Simulation summary

Q: What does RPBE give for Zr₆N (P3̄1m, no. 162) (remark: −1.09 eV and −1.00 eV on other faces)?
A: The adsorption energy of H by RPBE is -0.845 eV.

Q: What does r2SCAN give for a (303̄1) slab of Rh₃CaB₂ (P6/mmm, no. 191)?
A: The surface energy is 1.97 J/m².

Task: estimate the r2SCAN+rVV10, against HSE06's band edges result for N at an interstitial site in CdSb₂ (I4₁22, no. 98).
Answer: defect's deepest level, from the nearer band edge 0.12 eV

Task: estimate the r2SCAN+D4 result for a (6 0 1̄) slab of Th₂CI₃ (C2/m, no. 12).
Answer: work function 3.55 eV

Q: What does r2SCAN give for Ni₂Sc₃Si₃ (Cmcm, no. 63)?
A: The net moment is 0.00 μB per atom.

Task: estimate the r2SCAN result for WSr₃N₄ (Pmn2₁, no. 31).
Answer: energy of formation -1.14 eV per atom

Q: What does r2SCANh give for Al₇InLi₈Rb₁₆H₄₈ (C2/m, no. 12)?
A: The calculated band gap with spin-orbit coupling is 3.42 eV, the density is 2.50 g/cm³ and the energy above competing phases is 7 meV/atom.

Task: estimate the r2SCAN+rVV10 result for SnHgNa₂Te₄ (I4̄, no. 82).
Answer: net moment 0.00 μB per atom

Q: What does r2SCAN+rVV10 give for PbZr₃C (Cmcm, no. 63)?
A: The mean surface energy of the equilibrium shape is 1.87 J/m², the share of the equilibrium shape on its main form of face is 29 %, the flatness of the equilibrium shape is 1.21, the elongation of the equilibrium shape is 1.03, the sphericity of the equilibrium shape is 0.93 and the formation energy of a 5 nm particle is -0.409 eV per atom.

Q: What does r2SCAN+rVV10 give for RhSbTe (P2₁3, no. 198)?
A: The energy of formation is -0.57 eV per atom.

Q: What does r2SCAN give for ReU₂ (C2/m, no. 12)?
A: The net moment is 0.00 μB per atom.

Task: estimate the r2SCAN result for GaNiF₆ (R3̄, no. 148).
Answer: shear modulus 47 GPa and Young's modulus 106 GPa

Task: estimate the HSEsol result for Cu₂SiSe₃ (Cc, no. 9).
Answer: volume 20.3 Å³ per atom

Q: What does r2SCAN give for a (1 1 2) slab of Co₅Fe₂ (C2/m, no. 12)?
A: The surface energy is 2.56 J/m².

Q: What does r2SCAN give for CaS₃O₁₀ (P2₁/c, no. 14)?
A: The energy of formation is -1.71 eV per atom.

Task: estimate the HSE06 result for NdPO4 (P6222) (remark: 4f levels left out).
Answer: calculated band gap 7.03 eV

Task: estimate the r2SCAN+U result for Ni₂₄Sr₂₃BaO₇₂ (Cm, no. 8).
Answer: net moment 0.00 μB per atom

Task: estimate the r2SCAN+rVV10, without spin-orbit coupling, averaged at 300 K, over all directions result for holmium vanadate (I4₁/amd, no. 141).
Answer: mean hole mass 4.08 mₑ

Q: What does the study of adsorption in HSE06+D4 (starting from r2SCAN's structures) give for a (1 1 0) slab of UK₄O₅ (I4/m, no. 87) (slab: large)?
A: The adsorption energy of CO by HSE06+D4 is -0.55 eV.

Task: estimate the r2SCAN result for antifluorite dirhodium phosphide.
Answer: net moment 0.00 μB per atom

Task: estimate the RPBE result for a (0 0 1) slab of AlPd₂Pr (Pnma, no. 62) (remark: on (001), next to Pd and Pr).
Answer: energy of H2's fragments side by side in RPBE -0.41 eV

Q: What does the study of a defect (r2SCAN, against HSE06's band edges) give for C at an interstitial site in B-type dysprosium(III) oxide?
A: The defect's formation energy in mid-gap, under the growth that favours it is 4.34 eV and the interstitial's formation energy in mid-gap, from its element is 4.34 eV.

Q: What does HSE06 give for RuCa₃LiO₆ (R3̄c, no. 167)?
A: The calculated least direct gap is 2.85 eV and the calculated band gap with spin-orbit coupling is 2.82 eV.

Task: estimate the r2SCAN result for interstitial N in Ti4Ge3Si (P21/m).
Answer: binding energy of one added N atom -0.26 eV, volume that one added N atom takes up 7.4 Å³ and change of the cell's net moment with one N atom added 0.00 μB